DFT-HSE06 predicts that a calcium substitutional on hafnium in monoclinic HfO₂ (charge -1, spin 1/2, about C1 symmetry, nucleus: Hf with 7 O at 2.05 to 2.24 Å, 3.84 Å from the atom with the most spin) (remark: this charge is never the stable one; the isotropic part lacks core polarization) has an isotropic ¹⁷⁷Hf hyperfine coupling a of -2.59 MHz and an axial ¹⁷⁷Hf hyperfine coupling b (A∥ = a + 2b) of -0.04 MHz.
r²SCAN on HSE06 geometries predicts that an aluminum substitutional on silicon paired with an oxygen-site vacancy in hafnon (HfSiO₄) (charge 0, spin 1/2, about Cs symmetry, nucleus: Hf with 7 O at 2.06 to 2.21 Å, 3.05 Å from the atom with the most spin) (remark: the isotropic part lacks core polarization) has an isotropic ¹⁷⁷Hf hyperfine coupling a of 8.20 MHz and an axial ¹⁷⁷Hf hyperfine coupling b (A∥ = a + 2b) of 4.31 MHz.